First-principles data

r2SCAN meta-GGA predicts that tantalum(III) nitride in P63/mmc (ISPIN = 1) has a heat of formation of -1.25 eV per atom. Experimentally, TaN (phase not stated) has a formation enthalpy of -58.2 kcal/mol, or -1.26 eV/atom (298 K).
r2SCAN+D4 predicts that SCl3 in C2/m has a total magnetic moment per atom of 0.00 μ_B/atom.